Calculated properties

Compound  System  Method  Remark  ω_harm (intensity-weighted mean) [1/cm]
Si(100)-(2×1), with one H on each dimer atom  band of the C-H stretch of CH bonded to two C and Ru (5 modes per cell) at the reacting site after the step Si-H* + RuCp2 → Si-Ru(C5H5)* + CpH, 1.2 nm² cell  GGA-PBEsol  the product may have lower forms  3148
α-cristobalite SiO2(101) at a coverage of 4.9 NH2 nm⁻²  band of the Si-N stretch of NH2 bonded to Si (mixed with the motion of the slab's own bonds; 7 modes per cell), A_cell = 1.6 nm²  rev-vdW-DF2  such values missed their lab check in r2SCAN+rVV10; one of several forms of this termination  844